crystal; method; remark; segregation energy relative to the same defect in bulk NiSi2 (negative = favourable) [eV]
diffusion of the interstitial B along the Σ11 (113)[1-10] symmetric tilt grain boundary in fluorite NiSi2; RPBE; "not checked against measurements; some host atoms leave their sites in the lowest form"; -2.65